formula & space group & method & average volume per atom [Å^3/atom] \\
\hline
PbCdSTe & R3m, #160 & PET-MAD-S 1.6 (machine-learned potential) & 33.1 \\
cadmium mercury beryllium sulfide (CdHg$_{2}$BeS$_{4}$) & Cm, #8 & hybrid DFT (HSE06) & 22.4 \\
rubidium gold iodide (Rb$_{3}$AuI$_{2}$) & I4/mmm, #139 & r²SCAN-L & 47.4 \\
potassium beryllium antimonide (KBe$_{4}$Sb$_{3}$) & P4/mmm, #123 & DFT (PBEsol) & 21.2 \\